[PBEsol] Pd₅InSe (P4/mmm): resistivity from phonons at 300 K (in the basal plane) = 25.00 μΩ cm, resistivity from phonons at 300 K (along c) = 18.54 μΩ cm, electron-phonon coupling constant λ = 0.230, electrons' mean free path at 300 K = 9.560 nm
[r2SCAN] Ca₃AgAl₃Sn₂ (P-62m): resistivity from phonons at 300 K (in the basal plane) = 33.55 μΩ cm, resistivity from phonons at 300 K (along c) = 31.83 μΩ cm, electron-phonon coupling constant λ = 0.266, electrons' mean free path at 300 K = 12.41 nm
[r2SCAN] YCuGa5 (P4/mmm): resistivity from phonons at 300 K (in the basal plane) = 18.71 μΩ cm, resistivity from phonons at 300 K (along c) = 27.12 μΩ cm, electron-phonon coupling constant λ = 0.759, electrons' mean free path at 300 K = 5.810 nm
[r2SCAN] MgLuNi₂P₂ (P-3m1): resistivity from phonons at 300 K (in the basal plane) = 11.34 μΩ cm, resistivity from phonons at 300 K (along c) = 164.8 μΩ cm, electron-phonon coupling constant λ = 0.284, electrons' mean free path at 300 K = 11.01 nm
[PBEsol] HfNbAg (P4/nmm): resistivity from phonons at 300 K (in the basal plane) = 19.28 μΩ cm, resistivity from phonons at 300 K (along c) = 40.40 μΩ cm, electron-phonon coupling constant λ = 0.546, electrons' mean free path at 300 K = 4.612 nm
[r2SCAN] ZrZnAg (P4/nmm): resistivity from phonons at 300 K (in the basal plane) = 33.09 μΩ cm, resistivity from phonons at 300 K (along c) = 38.11 μΩ cm, electron-phonon coupling constant λ = 0.627, electrons' mean free path at 300 K = 3.994 nm
[PBEsol] Y4Zr (I4/m): resistivity from phonons at 300 K (in the basal plane) = 52.23 μΩ cm, resistivity from phonons at 300 K (along c) = 59.08 μΩ cm, electron-phonon coupling constant λ = 0.565, electrons' mean free path at 300 K = 2.816 nm
[r2SCAN] Pt₃Pd₅ (R-3m): resistivity from phonons at 300 K (in the basal plane) = 11.54 μΩ cm, resistivity from phonons at 300 K (along c) = 11.87 μΩ cm, electron-phonon coupling constant λ = 0.420, electrons' mean free path at 300 K = 5.881 nm
[r2SCAN] Rh₄SiP (R-3m): resistivity from phonons at 300 K (in the basal plane) = 6.574 μΩ cm, resistivity from phonons at 300 K (along c) = 5.976 μΩ cm, electron-phonon coupling constant λ = 0.314, electrons' mean free path at 300 K = 12.94 nm
[r2SCAN] Hf₂Al (P6₃/mmc), at the lattice parameters of Nb₂Al: resistivity from phonons at 300 K (in the basal plane) = 48.80 μΩ cm, resistivity from phonons at 300 K (along c) = 26.61 μΩ cm, electron-phonon coupling constant λ = 0.683, electrons' mean free path at 300 K = 3.154 nm
[r2SCAN] AgCu2Sn (I-4m2), on the lattice of AgCu2Al: resistivity from phonons at 300 K (in the basal plane) = 3.892 μΩ cm, resistivity from phonons at 300 K (along c) = 3.894 μΩ cm, electron-phonon coupling constant λ = 0.198, electrons' mean free path at 300 K = 26.19 nm
[PBEsol] SrCaCu₂Si₂ (P4mm), at the lattice parameters of SrCaIr₂Si₂: resistivity from phonons at 300 K (in the basal plane) = 25.84 μΩ cm, resistivity from phonons at 300 K (along c) = 79.28 μΩ cm, electron-phonon coupling constant λ = 0.448, electrons' mean free path at 300 K = 5.292 nm